DFT results

[r2SCAN+rVV10] atomic F adsorbed on amorphous HfO2 with 6.7 F per nm², coverage 0.84 per nm² (remark: one small patch, and a learned potential made the glass; the surface is metastable, as it has a lower form): shortest bond from adsorbate F to surface Hf = 1.93 Å